Simulation summary

NiPd2Zn (space group Fm-3m), on the lattice of NiAu2Zn
functional: DFT (r2SCAN)
DOS near EF (about ±0.2 eV): 0.889 states/eV per atom
Fermi-surface average of vF: 2.236 10⁵ m/s
spin polarization near EF: -79.96 %
largest on-site spin moment: 0.914 μB
ħω_p (directional average): 4.570 eV
ρ0λ averaged over transport directions: 12.18 10⁻¹⁶ Ω m²

Ta2NbWRu2 (space group Cmmm), +3% uniaxial strain along [001]
functional: r2SCAN+SOC
DOS near EF (about ±0.2 eV): 0.613 states/eV per atom

tetragonal Hf-Rh-Ga compound HfRh2Ga (space group I4/mmm)
functional: HISS
DOS near EF (about ±0.2 eV): 0.183 states/eV per atom
Fermi-surface average of vF: 9.624 10⁵ m/s

tetragonal Lu-Zn-Ga compound LuZnGa5 (space group P4/mmm)
functional: hybrid DFT (HSE06)
DOS near EF (about ±0.2 eV): 0.269 states/eV per atom

tetragonal Cd-Y-Ag compound CdY2Ag (space group P4/mmm), (001)-plane biaxial strain: -2.4%
functional: DFT-PBEsol
DOS near EF (about ±0.2 eV): 0.966 states/eV per atom
Fermi-surface average of vF: 3.017 10⁵ m/s
E(ε) − E(0): 4.184 meV atom⁻¹
mean in-plane stress (negative in compression): -1.004 GPa

hexagonal Ti-Ag compound TiAg3 (space group P63/mmc), +2% biaxial strain parallel to (0001), zero out-of-plane strain
functional: hybrid DFT (HSE06)
DOS near EF (about ±0.2 eV): 0.436 states/eV per atom
spin polarization near EF: 13.73 %
largest on-site spin moment: 1.603 μB

Ta2Nb2CN (space group P3m1), +1% biaxial strain in the (11-20) plane
functional: DFT (r2SCAN)
DOS near EF (about ±0.2 eV): 0.385 states/eV per atom
E(ε) − E(0): 4.214 meV atom⁻¹
mean in-plane stress (negative in compression): 4.869 GPa

hexagonal VNb4N5 (vanadium niobium nitride) (space group P-6m2)
functional: hybrid DFT (HSE06)
DOS near EF (about ±0.2 eV): 0.033 states/eV per atom
G_VRH: 252.5 GPa
Young's modulus E in the Hill approximation: 611.7 GPa
elastic stiffness constant C11: 653.7 GPa
elastic stiffness constant C12: 211.5 GPa
elastic stiffness constant C13: 141.3 GPa

rhombohedral CuGePTe (space group R3m)
functional: hybrid DFT (HSE06)
DOS near EF (about ±0.2 eV): 0.209 states/eV per atom
Fermi-surface average of vF: 4.428 10⁵ m/s

tetragonal Co2RuSi2 (cobalt ruthenium silicide) (space group I4/mmm), +2% biaxial strain parallel to (001), zero out-of-plane strain
functional: r2SCAN+rVV10
DOS near EF (about ±0.2 eV): 0.547 states/eV per atom
spin polarization near EF: -63.11 %
largest on-site spin moment: 1.395 μB

hexagonal TiCuGe (titanium copper germanide) (space group P-62m)
functional: hybrid DFT (HSE06)
DOS near EF (about ±0.2 eV): 0.549 states/eV per atom

monoclinic ordered Sn0.5Ge0.5 (space group C2/m), P = 2 GPa
functional: DFT-PBEsol
DOS near EF (about ±0.2 eV): 0.029 states/eV per atom

Ti2NbV2Fe (space group C2/m), -4.5% biaxial strain in the (100) plane
functional: DFT (LDA)
DOS near EF (about ±0.2 eV): 0.918 states/eV per atom

orthorhombic Sr-Cu-In compound Sr2Cu2In (space group Immm)
functional: BEEF-vdW
DOS near EF (about ±0.2 eV): 0.529 states/eV per atom

trigonal LaSn2Ge2 (lanthanum tin germanide) (space group P-3m1), in the LaGa2Ge2 lattice
functional: DFT (r2SCAN)
DOS near EF (about ±0.2 eV): 0.561 states/eV per atom
ħω_p (directional average): 5.312 eV
in-plane Drude plasma frequency: 5.161 eV
c-axis Drude plasma frequency: 5.602 eV
ρ0λ averaged over transport directions: 12.73 10⁻¹⁶ Ω m²
ρ0λ within the basal plane: 13.29 10⁻¹⁶ Ω m²

trigonal Co2InGe2 (cobalt indium germanide) (space group P-3m1)
functional: SCAN
DOS near EF (about ±0.2 eV): 0.337 states/eV per atom

ZrCu4ZnAl2 (space group P4/mmm)
functional: DFT (r2SCAN)
DOS near EF (about ±0.2 eV): 0.312 states/eV per atom

InAl3N3As (space group Pm)
functional: DFT-PBEsol
DOS near EF (about ±0.2 eV): 0.075 states/eV per atom

orthorhombic Ru-Zn-Al compound Ru2ZnAl3 (space group Cmmm), in the Ru2AuAl3 lattice
functional: DFT (LDA)
DOS near EF (about ±0.2 eV): 0.371 states/eV per atom

cubic perovskite FeO3Sr
functional: WC
DOS near EF (about ±0.2 eV): 0.209 states/eV per atom
spin polarization near EF: -26.96 %
largest on-site spin moment: 2.902 μB
measured: ordered moment 2.7 μB (cubic perovskite, for Fe, 77 K, stoichiometric, helical order)

hexagonal Ti-Ag-Ga compound Ti6AgGa (space group P-6m2)
functional: MS1
remark: doubtful: the average over energy may be far from the value at the Fermi level itself, and can even change the other way
DOS near EF (about ±0.2 eV): 1.470 states/eV per atom

hexagonal Ti-In compound Ti4In3 (space group P6/mmm)
functional: SCAN
DOS near EF (about ±0.2 eV): 0.483 states/eV per atom

CaScTiPt2 (space group I-4m2)
functional: r2SCAN+SOC
DOS near EF (about ±0.2 eV): 0.807 states/eV per atom

tetragonal Mo-Au compound Mo7Au (space group P4/mmm)
functional: DFT (LDA)
DOS near EF (about ±0.2 eV): 0.873 states/eV per atom